Simulation summary

the reaction Me-amd* → CH3NC(CH2)NCH3* + H* on Si-terminated MnP-type RhSi(011) (axes b < a < c) (Me-amd: N,N'-dimethylacetamidinate) was studied in harmonic transition-state theory on RPBE//rev-vdW-DF2, where its log10 of the forward rate constant in s⁻¹ (200 °C) equals -1.8, its log10 of the forward rate constant in s⁻¹ (300 °C) equals 0.7, its log10 of the forward rate constant in s⁻¹ (400 °C) equals 2.5 and its log10 of the backward rate constant in s⁻¹ (300 °C, per site at unit coverages) equals 8.8.